Calculated properties

Within harmonic transition-state theory on rev-vdW-DF2, the reaction Ru(tmm)(CO)3* → Ru(CH2C(CH)CH2)(CO)3* + H* on Ru(0001) (tmm: trimethylenemethane) (remark: this method missed its lab check on barriers) is found to have a log10 of the forward rate constant in s⁻¹ (200 °C) of 10.1, a log10 of the forward rate constant in s⁻¹ (300 °C) of 10.5, a log10 of the forward rate constant in s⁻¹ (400 °C) of 10.9 and a log10 of the reaction probability per collision from the gas (300 °C) of 0.0. Within DFT-r2SCAN, O at an interstitial site in amorphous In-Ga oxide (In:Ga = 3:1 at. ratio) (site optimized at q = 0 to a peroxide unit, with In neighbors 2.12 and 2.24 Å from one O and 2.20 and 2.28 Å from the other) (remark: a learned potential made the glass; not checked against measurements, and a related check on crystals missed; a single hole may be bound too weakly; one site in one model) is found to have an effective correlation energy U of -0.34 eV. a C5H5 adsorbate layer on CoSi<sub>2</sub>(110) terminated by both Co and Si (periodic surface cell of 1.21 square nanometres) was studied in rev-vdW-DF2 (remark: not checked against measurements; a forced packing, past saturation), where its mean formation energy per adsorbate (4.9 per nm², against CH4(g) and H2(g)) equals 6.35 eV. Co(CO)(NO) on the (0001) surface of cobalt was studied in rev-vdW-DF2 (remark: this method missed its lab check; a ligand is bound by another atom than usual), where its formation energy (against Co(s), CH4(g), H2O(g), NH3(g) and H2(g)) equals 3.37 eV. Within optB88-vdW//rev-vdW-DF2, AlH<sub>2</sub>Cl(ads) → AlH<sub>2</sub>(ads) + Cl(ads) on RhAl(110) with mixed Al/Rh termination (remark: the same calculation in rev-vdW-DF2 missed its lab check) is found to have an activation barrier from the adsorbed reactant of 0.57 eV and an energy of the transition state relative to the gas-phase reactant of -2.37 eV. an isolated pair of neutral Cd and Sb atoms (lowest electronic state found, relative to the separate atoms) was studied in scalar-relativistic PBE0 (remark: not checked against measurements), where its interaction energy (2.4 Å apart) equals 0.506 eV, its interaction energy (2.6 Å apart) equals -0.014 eV and its interaction energy (2.8 Å apart) equals -0.226 eV. Within ωB97M-V//ωB97X-D3(BJ), the gas-phase dissociative electron attachment e⁻ + Ti(C5Me5)(OMe)3 → Ti(C5Me5)(OMe)2⁻ + OCH3 (remark: not checked against measurements; a ground state's spin is unsure) is found to have a thermochemical threshold energy at 0 K of 3.55 eV. Within transition-state theory on r2SCAN+rVV10, TaCl5 adsorbed on a full inhibitor layer of butanethiol (bound by BuSH → C4H9S* + ½ H2; 6.1 per nm²), less one molecule per cell, on Cu (111), bare (A = 1.48 nm², P = 10 Pa) (remark: not checked against measurements; with estimated vibrations) is found to have a log10 of the equilibrium fractional coverage by the intact molecule, ignoring reactions (400 °C) of -8.1. HF_ads → F_ads + H_ads on Ti<sub>5</sub>Si<sub>3</sub>(0001), Si/Ti-terminated was studied in RPBE//rev-vdW-DF2 (remark: not checked against measurements; the program warned about an electronic state; its magnetic state may differ from rev-vdW-DF2's), where its reaction energy (each species adsorbed separately) equals -3.04 eV. Within B2GP-PLYP-D3(BJ)//ωB97X-D3(BJ), the gas-phase dissociative electron attachment e⁻ + B2Br4 → BBr2BBr⁻ + Br (parent molecule: diboron tetrabromide) (remark: not checked against measurements; a ground state's spin is unsure) is found to have a thermochemical threshold energy at 0 K of 2.20 eV. Within HSE06 on r2SCAN geometries, an O atom (bonded to 2 Ga and 1 Zn; 3.25 Å from the defect) at interstitial H (charge +1; as a hydroxyl; nearest metals In at 2.6 Å, In at 2.6 Å, In at 3.0 Å, Ga at 3.2 Å and In at 3.8 Å) in amorphous indium gallium zinc oxide with an atomic ratio of In:Ga:Zn = 3:1:1 (remark: such values missed their lab check; a learned potential made the glass) is found to have a quadrupole coupling C_Q of ¹⁷O of 3.52 MHz. A random distribution of nitrogen vacancies in trigonal Ta<sub>2</sub>N (P-3m1) (mean over directions with stationary atoms, defect-to-lattice-site ratio 6.1:100, or 18% of the nitrogen positions) was studied in r2SCAN + Kubo-Greenwood on PBEsol geometries (remark: not checked against measurements; a cell changed shape, which a film might not allow), where its residual resistivity equals 77.6 μΩ cm and its residual resistivity per defect concentration equals 13 μΩ cm per % of sites. Mg_B at the (111) CTB in cubic BN (F-43m) (twinned by rotation, not reflection, net charge -1) was studied in DFT-r2SCAN, where its Bader charge of Mg (on the site nearest the fault plane) equals 1.67 e, its distance from Mg to its nearest atom (on the site nearest the fault plane) equals 1.823 Å, its Bader charge of Mg (far from the fault) equals 1.67 e and its distance from Mg to its nearest atom (far from the fault) equals 1.82 Å. gaseous Ti(OiPr)4 (name: tetraisopropoxotitanium (TTIP)) was studied in ωB97X-D3(BJ), where its shortest Ti-O distance (center to ligand) equals 1.792 Å, its longest Ti-O distance (center to ligand) equals 1.804 Å, its smallest O-Ti-O angle equals 107 degrees and its largest O-Ti-O angle equals 111 degrees. A C atom (in a molecule with no bond to the surface; bonded to 2 H, N and C) of intact adsorbed BuNH2 on a-SiO<sub>2</sub> (4.1 OH/nm²) (adsorption density 0.69 nm⁻²) was studied in HSE06 ΔSCF on r2SCAN+rVV10 geometries (remark: not checked against measurements; one small patch, and a learned potential made the glass; the surface is metastable, as it has a lower form), where its core-level C 1s binding-energy shift (relative to C bonded to 2 H, N and C in gaseous BuNH2) equals 0.11 eV. Within r2SCAN-D4/SMD//B3LYP-D4 with no outer waters, the exchange reaction HF + [WOF<sub>4</sub>(OH)]⁻ ⇌ H<sub>2</sub>O + [WOF<sub>5</sub>]⁻ in aq. solution (remark: not checked against measurements, and ωB97M-V/SMD's mean absolute error on binding constants is 8.1 log units) is found to have a log10 of the equilibrium constant at 25 °C of 3.8. a 0°-aligned WSe<sub>2</sub> bilayer undergoing interlayer slip from AbA-BcB to AbA-CaC stacking (under 1 GPa of vertical compressive stress, atomic planes lettered upward, capitals mark anions) was studied in rev-vdW-DF2 (remark: not checked against measurements; sensitive to the choice of valence shells), where its energy of a shear domain wall (Frenkel-Kontorova model) equals 1.124 eV/nm, its energy of a tensile domain wall (Frenkel-Kontorova model) equals 1.757 eV/nm and its width of a tensile domain wall (Frenkel-Kontorova model) equals 5.37 nm. Within r2SCAN+rVV10, Pca2₁ ZrO<sub>2</sub> with La on 6.25% and Nb on 6.25% of the cation sites ((001) film, equibiaxial strain 0%, one SQS realization, cell contents Zr<sub>28</sub>La<sub>2</sub>Nb<sub>2</sub>O<sub>64</sub>) is found to have a density of 6.077 g/cm³ and an effective polar phonon frequency of 287 cm-1. the reaction Ir(cyclo[CH2CHCHCHCHCH])(MeCp)* → Ir(MeCp)* + cyclo[CH2CHCHCHCHCH]* on Ir(211) was studied in harmonic transition-state theory on rev-vdW-DF2 (remark: this method missed its lab check on barriers; an earlier saddle may be higher), where its log10 of the backward rate constant in s⁻¹ (300 °C, per site at unit coverages) equals 6.3. An O atom (neighbours Ga at 1.87 Å (which has 4 O), In at 2.11 Å (5 O), In at 2.22 Å (5 O)) in amorphous In-Ga-Zn oxide (In:Ga:Zn = 10:1:1) (defect-free, quenched sample 1, 1 eV broadening, energy scale calibrated to ZnO's measured peak) was studied in LAK with a full core hole on r2SCAN geometries (remark: not checked against measurements; a learned potential made the glass), where its peak cross-section of the O K-edge absorption (1st of 3 peaks) equals 1.05 Mb, its peak cross-section of the O K-edge absorption (2nd of 3 peaks) equals 0.86 Mb and its peak cross-section of the O K-edge absorption (3rd of 3 peaks) equals 0.47 Mb. Zn(C<sub>2</sub>H<sub>5</sub>)(acac)* → Zn(C<sub>2</sub>H<sub>5</sub>)* + acac* on Rh(111) (acac: acetylacetonate) was studied in r2SCAN+rVV10//rev-vdW-DF2 (remark: this method puts whole depositions too far uphill; the slab's lower magnetic state isn't used), where its reaction energy (each species adsorbed separately) equals 0.21 eV. Within r2SCAN+rVV10, one Mo atom on a suspended 1H-MoS<sub>2</sub> monolayer having a single upper-face S vacancy, with 6% biaxial tensile strain (transition state for permeation through the layer) is found to have a deformation energy of the sheet of 1.87 eV. interstitial H in a stack of monoclinic HfO2(010) between Mo(110) electrodes with 5.6 more O per nm² (at a depth of 3.3 Å into the electrode from interface 1, 9.4×10¹³ cm⁻²) was studied in DFT-r2SCAN (remark: one site in one model; only its sign was checked against measurements), where its shift of the electron barrier (positive if the effective work function rises) equals -0.01 eV. Within HSE06 on r2SCAN geometries, an O atom (bonded to 1 In and 3 Zn; 2.51 Å from the defect) at an O vacancy holding two H (charge +2; as one H on metal and a hydroxyl; the missing O was bonded to 1 In and 3 Zn; nearest metals Zn at 1.9 Å, Zn at 2.2 Å, In at 2.3 Å, Zn at 2.8 Å and Zn at 3.1 Å) in amorphous In-Zn mixed oxide with a molar In-to-Zn ratio of 1:5 (remark: such values missed their lab check; a learned potential made the glass; the sign means little, as η is near 1) is found to have a quadrupole coupling C_Q of ¹⁷O of 2.75 MHz.